formula & space group & case & functional & remark & ħω_p of the lowest plasmon (most conductive polarisation or polarisation average) [eV] \\
\hline
orthorhombic BaLuYSn2Se & Pmmn & wavelength: 633, thickness: 10 & r2SCAN+rVV10, for the best-conducting or the mean polarisation & above a zero of ε1 at 1.23 eV that is too damped to count & 12.44 \\